[HSE06] SrLaAgSe3 (C2/m), neutral La vacancy, 36-atom cell: calculated widest gap near the Fermi level = 1.247 eV, calculated gap between filled and empty levels = 0.000 eV
[MVS] monoclinic ordered Hg0.4Zn0.6S (Cm), Au substitutional on Zn (site 3 of 3), 1 in 9: calculated widest gap near the Fermi level = 1.585 eV, calculated gap between filled and empty levels = 0.000 eV
[r²SCAN] orthorhombic Ba2CdBi2 (Cmc2_1): calculated widest gap near the Fermi level = 0.331 eV, calculated gap between filled and empty levels = 0.331 eV
[PBEsol] tetragonal FrKAu4P2 (I-4m2), Cd substitutional on Au, 1 in 16: calculated widest gap near the Fermi level = 0.547 eV, calculated gap between filled and empty levels = 0.000 eV
[HSE06] orthorhombic NiSO4 (nickel sulphate) (Cmcm), neutral interstitial Ni, 36-atom cell (remark: not the ground state; doubtful: the run may have ended in a false, metastable or unconverged electronic or spin state): calculated widest gap near the Fermi level = 1.244 eV, calculated gap between filled and empty levels = 0.000 eV, largest spin moment on one atom = 1.714 μB
[DD-r²SCANH] monoclinic Ge2N2O (Cm), Se substitutional on Ge, 1 in 12: calculated widest gap near the Fermi level = 4.471 eV, calculated gap between filled and empty levels = 4.471 eV
[PBEsol] CdZn5O6 (P31m): calculated widest gap near the Fermi level = 0.386 eV, calculated gap between filled and empty levels = 0.386 eV
[HSE06] orthorhombic SnGe2Si4 (Imm2), neutral Ge antisite on the Sn site (next to 2 Ge and 2 Si), 28-atom cell: calculated widest gap near the Fermi level = 0.772 eV, calculated gap between filled and empty levels = 0.772 eV